We ran DFT-r2SCAN on NbPd5Pt6 (space group Immm) and found that its E_f is -0.30 eV/atom.

When CsSrVF₆ (space group Imma) is calculated with r2SCAN+U, the E_f is -3.55 eV/atom.

We ran r2SCAN+rVV10 on Sn₄SeS₅ (space group C2/m) and found that its E_f is -0.41 eV/atom.

When BaMgHF3 (space group Cmcm) is calculated with DFT-r2SCAN, the E_f is -3.12 eV/atom.

We ran r2SCAN+rVV10 on RbHTe (space group Amm2) and found that its E_f is -0.68 eV/atom.

When Sr₂PtP (space group P2₁/m) is calculated with r2SCAN+rVV10, the E_f is -1.03 eV/atom.

When K₂PtF₈ (space group C2/m) is calculated with DFT-r2SCAN, the E_f is -1.93 eV/atom.

When Li₆O(AsO₄)I (space group F4̄3m) is calculated with DFT-r2SCAN, the E_f is -1.93 eV/atom.

When Mg₂Ir₅ZnB₂ (space group P4/mbm) is calculated with DFT-r2SCAN, the E_f is -0.51 eV/atom.

When CaIr₂Al₉ (space group P6/mmm) is calculated with DFT-r2SCAN, the E_f is -0.56 eV/atom.

We ran DFT-r2SCAN on Y₃Rh₈Pt (space group R3̄m) and found that its E_f is -0.67 eV/atom.

We ran DFT-r2SCAN on Ni₃Pd₃Pt (space group R3̄) and found that its E_f is -0.02 eV/atom.

When Ti₂NbC (space group R3̄m) is calculated with DFT-r2SCAN, the E_f is -0.47 eV/atom.

When CrTa₂O₅N (space group P2₁) is calculated with r2SCAN+U, the E_f is -2.61 eV/atom.

We ran r2SCAN+rVV10 on Pb₄HgBr₈ (space group C2/m) and found that its E_f is -0.90 eV/atom.

When Ca2MgBi2 (space group Cmc21) is calculated with r2SCAN+rVV10, the E_f is -0.90 eV/atom.